DFT results

Compound  Symmetry  Case  Theory  Electronic DOS in a window of about ±0.4 eV centered on the Fermi energy [states/eV per atom]
eta2-AlCu  C2/m  Ag substituting for Cu (site 3 of 3), 1 in 15  PBE  0.181
covellite CuS  -  N-on-S substitution (N_S) (4-fold site), doped with 16.7% nitrogen  RPBE  0.360
SrCu2Sb2  P4/nmm  neutral Cu vacancy (5-fold site), 30-atom cell  revTPSS  0.312
TaSi4C5  #156  neutral Si vacancy defect (v_Si) (site 2 of 4), 40-atom simulation cell  r2SCAN  0.224